Calculated properties

a largely disordered NiZr gate electrode on a-Al<sub>2</sub>O<sub>3</sub> was studied in r2SCAN (remark: a learned potential made the glass), where its vacuum work function of the separated metal slab equals 3.317 eV and its unrelaxed W<sub>ad</sub> equals 3.874 J/m^2.
crystalline Cu3Ti on amorphous HfO2 was studied in r2SCAN (remark: a learned potential made the glass; this method failed its lab check), where its EWF equals 3.960 eV.
the a-Ti<sub>0.7</sub>Zr<sub>0.3</sub>O<sub>2</sub>–GaN interface was studied in r²SCAN with hybrid band edges (remark: a learned potential made the glass; this method failed a lab check: barrier for electrons), where its conduction band offset (barrier for electrons) equals 0.655 eV.
Within r²SCAN+rVV10, I-42m Zr3GeO8(101) on R-3m Ba3V2O8(01-12) is found to have a work of separation per unit area of 1.56 J/m^2, a minimum interfacial distance of 2.10 Å and an interface dipole (ID) of 1.17 eV.
a K/AlAs(110) stack was studied in r²SCAN with HSE06 band edges (remark: this method failed a lab check: a barrier's change between two contacts on one III–V crystal; this method failed a lab check: a barrier's change between two nitrides or other such compounds on Si or Ge), where its electron Schottky barrier equals 0.70 eV and its hole Schottky barrier equals 1.30 eV.
Within r²SCAN+rVV10, GaPO<sub>4</sub>(01−12) covered by Tl(0001) (remark: this method failed a lab check: a work of adhesion's change between two substrates) is found to have an interface separation energy of 0.65 J/m^2, an effective work of adhesion min(W<sub>sep</sub>, 2γ_metal) of 0.65 J/m^2 and a θ<sub>c</sub> of 67 degrees.
the c-BN(110)/orthorhombic Y<sub>3</sub>TaO<sub>7</sub>(010) interface was studied in r²SCAN+rVV10, where its work of separation per unit area equals 1.20 J/m^2, its minimum interfacial distance equals 1.40 Å and its interface dipole (ID) equals 0.58 eV.
a LaSi/ZnS(001) stack was studied in r2SCAN, where its specific interfacial energy equals -1.05 J/m^2.